Q: What does HSE06 give for NiCr2O4 (nickel chromite) (Ima2, no. 46)?
A: The calculated min. direct gap is 3.71 eV.
In experiments on NiCr2O4 (spinel, Fd-3m), the optical gap is 1.8 eV (ceramic, 298 K, UV-Vis absorption).

Task: estimate the r2SCAN result for La2Ir2Si2C (C2/m, no. 12).
Answer: Ir–C nearest-neighbor distance 1.90 Å, Ir–Si nearest-neighbor distance 2.42 Å and La–C nearest-neighbor distance 2.80 Å

Task: estimate the r2SCAN result for La5CoIrAu2 (Cmc2_1, no. 36).
Answer: ωp 1.93 eV, r.m.s. Fermi speed 2.29 ×10⁵ m/s, resistivity–mean free path product (ρλ) 32.5 ×10⁻¹⁶ Ω m², minimum unscreened plasma frequency 1.29 eV, maximum plasma energy ħω_p 2.44 eV and ρλ product along the best axis 20.7 ×10⁻¹⁶ Ω m²

Task: estimate the r2SCAN result for Na3CrH7 (Cm, no. 8).
Answer: Néel temperature TN 27 K, T_ord (mean field) 38 K, paramagnetic Curie temperature θp -38 K, magnon band width 10 meV, largest spin-wave velocity 5.7 km s⁻¹ and minimum spin-wave velocity 2.3 km s⁻¹

Q: What does r2SCAN give for K3BrF6 (P2_1/c, no. 14)?
A: The effective mass of electrons is 34.00 m_0.

Q: What does r2SCAN+U give for AgMnP2O7 (P21/c)?
A: The EFG tensor eigenvalue Vzz for Ag is -7.17 ×10²¹ V/m², the Ag quadrupolar asymmetry parameter ηQ is 0.12, the EFG tensor eigenvalue Vzz for Mn is -5.40 ×10²¹ V/m², the Mn quadrupolar asymmetry parameter ηQ is 0.66, the magnitude of the Mn quadrupole coupling constant is 43.1 MHz and the highest ν_NQR(Mn) is 12.1 MHz.

Q: What does r2SCAN+rVV10 give for Cs2Ho2HfS6 (C2/m)?
A: The me* along b is 0.35 m_0, the electron effective mass me* at 17° to [101] is 0.77 m_0 and the electron effective mass me* at 3° to [10−1] is 1.7 m_0.

Task: estimate the r2SCAN result for MnNiPdAl (F-43m, no. 216) (remark: elastically unstable).
Answer: single-crystal elastic constant C11 155 GPa, single-crystal elastic constant C12 161 GPa and single-crystal elastic constant C44 97.8 GPa